Simulation summary

## V2CuAl (P3m1)
GGA-PBE results
electronic density of states near the Fermi level (within about 0.2 eV): 1.044 states/eV per atom
⟨v_F⟩: 2.298 10⁵ m/s
unscreened plasma energy averaged over polarisation directions: 3.678 eV
in-plane Drude plasma frequency: 3.754 eV
c-axis Drude plasma frequency: 3.520 eV
bulk resistivity × MFP, directional mean: 10.20 10⁻¹⁶ Ω m²